Simulation summary

SnSi5C6 (#156), uniaxial strain ε = -1% along [0001] | GGA-PBE | ΔE vs. the undeformed cell: 1.732 meV/atom | σ (uniaxial, tension positive): -4.790 GPa
Al4P3As (#160), +3% shear, axes [0001] and [11-20] | PET-MAD-S 1.6 (machine-learned potential) | ΔE vs. the undeformed cell: 2.282 meV/atom | shear stress component: 1.181 GPa
In4PAsSb2 (#160), (0001) in-plane biaxial strain of +2% | GGA-PBEsol | ΔE vs. the undeformed cell: 7.279 meV/atom | mean biaxial stress (tension positive): 1.857 GPa
In4P2AsSb (P-4m2), +1.5% biaxial strain in the (001) plane, other dimensions held | MACE-MPA-0 (machine-learned potential) | ΔE vs. the undeformed cell: 4.793 meV/atom | mean biaxial stress (tension positive): 1.676 GPa
SnSi3CGe3 (#8), (100) in-plane biaxial strain of +0.5% | GGA-PBEsol | ΔE vs. the undeformed cell: 0.588 meV/atom | mean biaxial stress (tension positive): 1.027 GPa
Ba2SrTi3O9 (Cmmm), -2% biaxial strain in the (001) plane | MACE-MPA-0 (machine-learned potential) | ΔE vs. the undeformed cell: 11.02 meV/atom | mean biaxial stress (tension positive): -7.159 GPa
BaAg2O2 (#141), under biaxial strain of +1% in the (110) plane, other dimensions fixed | GGA-PBEsol | ΔE vs. the undeformed cell: 1.840 meV/atom | mean biaxial stress (tension positive): 1.796 GPa
InGaAlSb3 (Imm2), +2% biaxial strain in the (100) plane | vdW-DF-cx | ΔE vs. the undeformed cell: 7.268 meV/atom | mean biaxial stress (tension positive): 1.800 GPa
KLaRu2O6 (Amm2), +3% biaxial strain in the (001) plane | r2SCAN+rVV10 | ΔE vs. the undeformed cell: 23.60 meV/atom | mean biaxial stress (tension positive): 10.10 GPa
ZrTi3NbN5 (#107), (001) in-plane biaxial strain of +1.5% | PET-OMat-S (machine-learned potential) | ΔE vs. the undeformed cell: 7.977 meV/atom | mean biaxial stress (tension positive): 7.909 GPa
orthorhombic perovskite ScAlO3, uniaxial strain ε = +1.5% along [001] | rigid-ion Morse (force field) | ΔE vs. the undeformed cell: 2.225 meV/atom | σ (uniaxial, tension positive): 5.014 GPa
ZrRuN2 (#166), (0001) in-plane biaxial strain of -2% | GGA-PBE | ΔE vs. the undeformed cell: 17.58 meV/atom | mean biaxial stress (tension positive): -13.32 GPa
Hf2SnSiO8 (#119), uniaxial strain ε = +1.2% along [110] | GGA-PBE | ΔE vs. the undeformed cell: 0.703 meV/atom | σ (uniaxial, tension positive): 1.540 GPa
Zr2Al (I4/mcm), -0.5% biaxial strain in the (001) plane | EAM (force field) (remark: doubtful: it relaxed to a cell whose proportions differ from the given one's by over 8%) | ΔE vs. the undeformed cell: 0.302 meV/atom | mean biaxial stress (tension positive): -0.453 GPa
Hf2TiS3Se3 (#156), (0001) in-plane biaxial strain of -1.2% | PET-OMAD-S+D3(BJ) (machine-learned potential) | ΔE vs. the undeformed cell: 2.529 meV/atom | mean biaxial stress (tension positive): -1.710 GPa
Ti4AlN3 MAX phase, under biaxial strain of +2% in the (0001) plane, other dimensions fixed | PET-MAD-S 1.6 (machine-learned potential) | ΔE vs. the undeformed cell: 12.34 meV/atom | mean biaxial stress (tension positive): 8.442 GPa
Ag2PdO2 (#71), (001) in-plane biaxial strain of +3.6% | GGA-PBE | ΔE vs. the undeformed cell: 17.27 meV/atom | mean biaxial stress (tension positive): 5.339 GPa
Ga2Al3PSb4 (#160), under biaxial strain of +2% in the (0001) plane, other dimensions fixed | DFT-LDA | ΔE vs. the undeformed cell: 9.392 meV/atom | mean biaxial stress (tension positive): 2.675 GPa
HfNbZrTiO8 (#82), under biaxial strain of +3.6% in the (001) plane, other dimensions fixed | SevenNet-l3i5 (machine-learned potential) | ΔE vs. the undeformed cell: 42.00 meV/atom | mean biaxial stress (tension positive): 15.44 GPa
W2Se3Te (#156), (0001) in-plane biaxial strain of +2% | rev-vdW-DF2 | ΔE vs. the undeformed cell: 10.48 meV/atom | mean biaxial stress (tension positive): 3.804 GPa
YBa2Cu3O7 (Pmmm), +2% uniaxial strain along [100], other dimensions held | GGA-PBEsol | ΔE vs. the undeformed cell: 3.078 meV/atom | σ (uniaxial, tension positive): 4.203 GPa
AlTaO4 (#15), (001) in-plane biaxial strain of +1.5% | SevenNet-0 (machine-learned potential) | ΔE vs. the undeformed cell: 2.315 meV/atom | mean biaxial stress (tension positive): 2.238 GPa
Pb2ZrNbO6 (P4/mmm), -2.25% uniaxial strain along [001], other dimensions held | GGA-PBE (remark: doubtful) | ΔE vs. the undeformed cell: 7.624 meV/atom
Ge2Si3 (#166), (11-20) in-plane biaxial strain of +1.5% | PET-OMAD-S (machine-learned potential) | ΔE vs. the undeformed cell: 4.887 meV/atom | mean biaxial stress (tension positive): 2.411 GPa